Simulation summary

ZrTi3Se8 (space group R-3m) was studied in r²SCAN+rVV10, where its density of states within about 0.4 eV of the Fermi level equals 0.218 states/eV per atom. Within DFT-LDA, tetragonal LaBi₂O₄Br (space group P4/mmm) (remark: without LO-TO splitting) is found to have a top optical phonon of 518 cm⁻¹. tetragonal CaAgCuSi₂ (space group I4̄m2) (at 3 GPa) was studied in HSE, where its calculated band gap equals 0.00 eV. Within PET-OMat-S (machine-learned potential), trigonal HgZn₇S₄Se₄ (space group P3m1) is found to have a lowest optical phonon at the zone centre (negative if imaginary) of 22.25 cm⁻¹. Ta3Si4 (space group I4/mmm) was studied in r²SCAN, where its density equals 10.27 g/cm³, its mean distance to the nearest neighbour equals 2.696 Å, its lattice constant a equals 3.316 Å, its lattice constant c equals 19.27 Å and its mean distance from the Ta site to its first shell of neighbours equals 2.861 Å. Within B3PW91, AgHg2BSe2S2 (space group Pmn21) (remark: doubtful: it includes the strain energy of another functional's geometry) is found to have an energy of mixing from AgHg2BS4 and AgHg2BSe4 in the Pmn21 structure of -7.587 meV/atom. Within HSE, tetragonal MgPt₄AgSb (space group P4/mmm) is found to have an elastic constant C33 of 215.6 GPa, an elastic constant C44 of 62.23 GPa, a Poisson's ratio (Hill average) of 0.343, a longitudinal speed of sound in a polycrystal of 4.116 km/s, a transverse speed of sound in a polycrystal of 2.011 km/s and an elastic Debye temperature of 260.8 K. tetragonal Zr₂Ru₃In (space group P4/mmm) was studied in HISS+SOC, where its calculated band gap equals 0.00 eV. orthorhombic CaZn₂SiGe (space group Cmcm) was studied in DFT-LDA, where its volume equals 17.6 Å³ per atom. Within GGA-PBEsol, trigonal GaAl₂P₃ (space group P3m1) (at 1 GPa) (remark: without LO-TO splitting) is found to have a top optical phonon of 447 cm⁻¹. tetragonal ZrAl₂Ga (space group I4/mmm) was studied in HSEsol (remark: without LO-TO splitting), where its top optical phonon equals 307 cm⁻¹. Within GGA-PBEsol, rhombohedral In₂Ga₂P₃Sb (space group R3m) is found to have a volume of 24.8 Å³ per atom. trigonal NaLiGeF₆ (space group P312) was studied in GGA-PBEsol, where its lowest optical phonon at the zone centre (negative if imaginary) equals 117.3 cm⁻¹, its mean electronic relative permittivity equals 1.975, its long-wavelength refractive index (mean over directions) equals 1.405 and its birefringence (extraordinary less ordinary index) equals -0.027. Within GGA-PBEsol, tetragonal CoPdPt₂N (space group P4/mmm) (remark: doubtful: the cell is unstable against strain in DFT) is found to have an elastic constant C11 of 353.6 GPa, an elastic constant C12 of 171.7 GPa, an elastic constant C13 of 193.0 GPa, an elastic constant C33 of 329.2 GPa and an elastic constant C44 of 59.39 GPa. Within MS0, tetragonal In₃PAs₂ (space group I4̄m2) is found to have an energy of formation of -0.26 eV per atom. Within SevenNet-l3i5 (machine-learned potential), rhombohedral RbAg₂RhF₆ (space group R3̄) (remark: without LO-TO splitting) is found to have a top optical phonon of 456 cm⁻¹.